O2RbY (R-3m, #166), V_Y; r2SCAN with HSE06 band edges; ZPL position for electron capture by a center of charge -2 3.07 eV; relaxation energy for electron capture in charge state -2 1.02 eV; average phonon energy for electron capture in charge state -2 40 meV; lower bound on the HR factor for electron capture at charge -2 25.8; classical barrier height E_b for radiationless electron capture at defect charge -2 1.03 eV; PL peak position for radiative electron capture by the -2 charge state 2.05 eV